| formula | system | functional | remark | Hf 4f7/2 relative binding energy (substrate line set to zero) [eV] |
|---|---|---|---|---|
| non-crystalline HfO₂ carrying 6.7 fluorine atoms per nm² of surface | surface Hf atom (bonded to 5 O and F, and to N of the adsorbate; 3.4 Å below the adsorbate-free surface's top heavy atom) beside intact adsorbed SiMe2(NMe2)2, adsorption density 0.84 nm⁻² | PBEsol ΔSCF on r2SCAN+rVV10 geometries | its lab check passed, but had no case like this; one small patch, and a learned potential made the glass; the surface is metastable, as it has a lower form; less sure for a transition metal in a compound | 0.41 |